First-principles data

| Crystal | Space group | Case | Method | Remark | Result |
|---|---|---|---|---|---|
| a-Si3N4 with an areal density of 4.3 per nm² for NH2 and 4.3 per nm² for NH | - | reaction N-H* + Ru(tmm)(CO)3 → N-Ru(CO)3(tmm·H)* (Ru(tmm)(CO)3 = tricarbonyl(trimethylenemethane)ruthenium) at a full inhibitor layer of dichlorodimethylsilane (bound by SiMe2Cl2 + H* → SiC2H6Cl* + HCl; 2.6 per nm²), less one molecule per cell,, cell footprint 1.16 nm² | ωB97M-V//r2SCAN+rVV10 | not checked against measurements; from a constrained structure, not a true saddle; its edge-sharing tetrahedra may be unusually reactive; one patch of a glass that a learned potential made; the slab has a lower form; the true top may be higher | transition-state level, with the zero of energy at the separated reactants 0.76 eV; activation barrier from the adsorbed state 1.41 eV; transition-state destabilization by the inhibitor (positive if raised), inhibited minus uninhibited surface at their respective best sites 0.21 eV |
| gas-phase reaction CrO2Cl2 + HF → CrO2FCl + HCl | - | - | CCSD(T)//PBE0-D3(BJ) | not checked against measurements; the program warned about an electronic state; the barrier from the reactants' complex may be much higher | one-step enthalpic barrier at 298 K, measured from the isolated reactants 71.0 kJ mol⁻¹ |
| Ir-on-Ir(111) thermal ALD with a CpIr(CH2=CHCH=CH2) half-cycle followed by the H2O half-cycle | - | doses: 10 Pa for 2 s then 100 Pa for 10 s, with 5 s purges | a mean-field microkinetic model on rev-vdW-DF2 (worse than guessing on published processes) | this model missed its lab check; the model has no sink for the precursor's carbon, so any that stays limits growth; no growth of Ir, with solid C favoured; that may be false, as this functional puts deposition too far uphill | net growth per cycle (GPC) of Ir at 200 °C 0.00 atoms/nm²; net growth per cycle (GPC) of Ir at 300 °C 0.00 atoms/nm² |
| amorphous oxide of Ga and Zn in the atomic ratio 5:1 | - | Ga atom (bonded to 5 O at 1.86 to 2.07 Å), melt-quench model no. 2, without defects | LAK on r2SCAN geometries | such values missed their lab check; a learned potential made the glass | quadrupole interaction constant C_Q of the ⁷¹Ga nucleus -17.5 MHz |
| Mo(110), with half a layer of O in threefold hollows (2×1) | - | O atom (bonded to H and C; donating an H bond to O) of intact adsorbed acetic acid, coverage 0.89 per nm² | PBEsol ΔSCF on r2SCAN+rVV10 geometries | not checked against measurements | oxygen 1s binding energy plus the work function of the adsorbate-free surface, relative to the 1s binding energy of oxygen bonded to hydrogen and carbon in AcOH vapor -1.60 eV |
| B_Ni substitutional defect 0.7 Å beneath the Ni-terminated (100) surface of δ-Ni2Si | - | axes chosen so that b < a < c | r2SCAN+rVV10 on rescaled rev-vdW-DF2 geometries | the same calculation in rev-vdW-DF2 missed its lab check on pure metals; the clean slab may be magnetic | substitution energy of B for Ni (B referenced to gas-phase BH3 minus 3/2 H2, Ni to ferromagnetic bulk Ni) 0.07 eV |
| gas-phase dissociation SnF4(PMe3)⁻ → SnF3(PMe3)⁻ (as loosely held pieces) + F | - | - | ωB97M-V//ωB97X-D3(BJ) | not checked against measurements | ΔE_diss(0 K) 2.66 eV |
| Ni2Al3 | P-3m1 | (10-11) surface, outer planes as cut: Al/Al2/Ni/Ni at depths of 0.0/0.1/1.4/1.5 Å, axes: 4.0 × 4.0 × 4.9 Å | rev-vdW-DF2 | not checked against measurements | surface energy γ (at mid-range chemical potentials) 1.60 J/m^2; surface energy γ (Al-poor limit) 1.81 J/m^2; surface energy γ (Al-rich limit) 1.39 J/m^2 |